{"compound": "gaseous HfCp2F2⁺", "system": "doublet, cation of: bis(cyclopentadienyl)difluorohafnium", "method": "ωB97X-D3(BJ)", "highest Hirshfeld spin population on one cyclopentadienyl ligand": 0.68, "unpaired spin population on each fluorine from Hirshfeld analysis": 0.02}